Simulation summary

Task: estimate the HSE06 on r²SCAN geometries result for a single interstitial Mo atom in a-Al₃O₃N (net charge +2, Fermi energy at midgap, cell average over ground-state sites) (remark: not checked against measurements; a learned potential made the glass).
Answer: solution energy (against a free Mo atom) -2.59 eV

Q: What does r²SCAN+rVV10 give for one N2 molecule in BSG oxide with a 4:15 B-to-Si atomic ratio (simulation cell Si₃₀B₈O₇₂) (lowest-energy interstitial site of one cell, centre 3.22 Å from the nearest pristine host atom, shortest contact with the host N···O 3.06 Å) (remark: not checked against measurements; the glass is a bond-switching model)?
A: The solution energy (from the free gas, negative if bound) is -0.30 eV and the zero-point correction to the solution energy is 0.02 eV.